Calculated properties

| compound | space group | system | theory | remark | result |
|---|---|---|---|---|---|
| Ag₈SiGe₃S₁₂ | P1 | - | r2SCAN meta-GGA | - | mean electron effective mass 0.23 m_e |
| SnSi₅ | P1 | Ge dopant on a Si site (GeSi) (site 8 of 10), 1 in every 30 substituted | r2SCAN meta-GGA | - | lattice constant a 3.977 Å; lattice constant b 7.976 Å; lattice constant c 8.928 Å; mean distance from the doped site to its 4 nearest neighbours 2.432 Å; change in volume per atom 0.325 % |
| TiMnIrZn (110) surface | F4̄3m | 6.3 Å thin film | DFT (PBEsol) | doubtful | net magnetic moment 0.64 μB/atom |
| SnGe2Si7 | Imm2 | Co substituting for Si (site 4 of 7), 1 in 35 | DFT (PBEsol) | - | substitution energy 1.15 eV |
| Pb₄SnSe₅ (100) surface | C2/m | 18.6 Å thin film | DFT (PBEsol) | - | ionization energy 4.34 eV |
| MnBi2GeS6 | R3 | neutral Bi vacancy (site 1 of 2), 30-atom cell | rMS-RPBEl | not the ground state; doubtful: the cells may differ in a second way, such as a distortion that only some of them made, so their differences needn't come from the stated change | net spin moment of the cell 10 μB; largest spin moment on one atom 4.155 μB |
| CaRuCoSi₂ | I4̄m2 | - | r2SCAN+rVV10 | - | density of states within about 0.4 eV of the Fermi level 0.471 states/eV per atom |
| Ti₃AlO | Cmcm | - | r2SCAN+D3(BJ) | - | formation energy -1.42 eV/atom |
| Fe₃Al₂Si | P3̄m1 | In dopant on a Si site (InSi), 1 in every 9 substituted | r2SCAN meta-GGA | doubtful | substitution energy 1.69 eV |
| Tl₅F₃Br₂ | C2/m | S dopant on a Br site (SBr), dopant: S, 16.7% | HSE06 hybrid DFT | doubtful: a hybrid seldom loses a moment, so this one has probably kept a false state from its start | calculated widest gap near the Fermi level 1.832 eV; calculated gap between filled and empty levels 0.000 eV; net spin moment of the cell 0.000 μB; largest spin moment on one atom 0.000 μB |
| Ti₂VIr₃ (101) surface | P4/mmm | 11.0 Å thin film | DFT-LDA | doubtful: it includes the strain energy of another functional's geometry | surface energy 2.90 J/m2 |
| NbFeB4 | P6/mmm | - | r2SCAN meta-GGA | - | density of states within about 0.4 eV of the Fermi level 0.372 states/eV per atom |
| VMo₂NbSe₈ | P6̄m2 | - | r2SCAN+D3(BJ) | doubtful: the run may have ended in a false, metastable or unconverged electronic or spin state | density of states within about 0.4 eV of the Fermi level 0.288 states/eV per atom; spin polarisation near the Fermi level -0.16 % |
| CrIrNi | P21/m | (010) surface, 10.4 Å film | r2SCAN meta-GGA | - | mean distance to the nearest neighbour 2.473 Å; distance between the film's outermost nuclei 8.301 Å; shortest distance between two atoms 2.424 Å |
| Hg5ZnS6 | P3m1 | neutral S vacancy (site 2 of 6), 36-atom cell, from the pure elements | PET-OMat-S (machine-learned potential) | - | formation energy 1.08 eV |
| MgPtCuIn (110) surface | F4̄3m | 11.2 Å thin film | HSEsol | - | density of states within about 0.2 eV of the Fermi level 0.292 states/eV per atom |